First-principles data

With r2SCAN, we obtain for monoclinic Co4Fe5Ge in C2/m an E_f of -0.18 eV per atom. With r2SCAN, we obtain for tetragonal AlGaFe in I4mm a highest magnetic moment on any atom of 1.37 μB, a magnetization of 0.00 T, an absolute spin polarisation at the Fermi level of 0.00 % and an energy advantage of parallel spin alignment over the best alternative arrangement of -141 meV per magnetic atom.